Computed values

Calculations on Ca2HFBrCl [No. 24] with PBE0 yield a calculated band gap of 6.33 eV. With HSE06 hybrid DFT, we obtain for ScSnTe(001) [No. 129] (slab thickness = 8.8 Å) a calculated band gap of 0.00 eV. With DFT (PBEsol), we obtain for Cd4ZnSSe4(11-20) [No. 160] (slab thickness = 4.2 Å) a calculated band gap of 2.00 eV. With sX-LDA, we obtain for HfPd2Si2(100) [No. 139] (slab thickness = 7.8 Å) a calculated band gap of 0.00 eV. Calculations on BaCa(100) [No. 129] (slab thickness = 9.3 Å) with DFT (PBEsol) yield a calculated band gap of 0.00 eV. With r2SCAN+SOC, we obtain for the (0001) surface of VMo4 [R-3m] (17.9 Å film) a calculated band gap of 0.00 eV. Calculations on ZrTi3Fe2As3 [No. 38] with DFT (PBEsol) yield a calculated band gap of 0.00 eV. With DFT (PBEsol), we obtain for BaSrGa6Al2 [No. 99] a calculated band gap of 0.00 eV. Calculations on GeSnS2Te2 [C2/m] with r2SCAN+D3(BJ) yield a calculated band gap of 0.00 eV. Calculations on Ca2Tl2S2BrCl [No. 6] with rev-vdW-DF2 yield a calculated band gap of 2.40 eV. Measurements on PbBi2Se4 (R-3m) find a band gap of 0.32 eV. Calculations on PbBi2Se4 [C2/m] with DFT-LDA yield a calculated band gap of 0.41 eV. With HSE06 hybrid DFT, we obtain for Mn2Fe3Ni2(100) [No. 12] (slab thickness = 4.9 Å) (remark: not the ground state) a calculated band gap of 0.00 eV. With HISS, we obtain for IrNi3 [P4/mmm] a calculated band gap of 0.00 eV. With HISS, we obtain for the (010) surface of GdTaO4 [P2/c] (16.4 Å film) (remark: doubtful: the k-points may have missed a band edge, or a crossing of bands) a calculated band gap of 6.47 eV. With optB86b-vdW, we obtain for RhAl3 [No. 194] a calculated band gap of 0.00 eV. Calculations on ScIrGa(100) [No. 62] (slab thickness = 6.3 Å) with HSE06 hybrid DFT yield a calculated band gap of 0.00 eV. Calculations on MgNi6Ge6 [No. 191] with HISS yield a calculated band gap of 0.00 eV. Calculations on TiNiAl2 [No. 156] with HISS yield a calculated band gap of 0.00 eV. With HSE06 hybrid DFT, we obtain for a slab model of the (110) surface of Tl5BiTe4 (ca. 9 Å thick, in the ordered crystal's own setting) a calculated band gap of 1.23 eV. Calculations on a slab model of the (001) surface of ZrAg4 (~14 Å thick ({110} of the parent cubic lattice), outermost Ag replaced by Cd) with HSE12+SOC yield a calculated band gap of 0.00 eV. Experimentally, bulk Na4SnSe4 (tetragonal) has a band gap of 2.17 eV (single crystal). Calculations on Na4SnSe4(001) [No. 114] (slab thickness = 3.6 Å) with HSE06 hybrid DFT yield a calculated band gap of 2.77 eV. With HISS, we obtain for a slab model of the (010) surface of Sc2PtPdGa4 (around 8 Å in thickness, indices relative to the ordered structure's axes, outermost Ga exchanged for Sn) a calculated band gap of 0.00 eV. Calculations on Zr8N2O(010) [No. 12] (slab thickness = 3.8 Å) with HSE12s yield a calculated band gap of 0.00 eV. With HSE06 hybrid DFT, we obtain for VMo8(100) [No. 139] (slab thickness = 9.3 Å) a calculated band gap of 0.00 eV.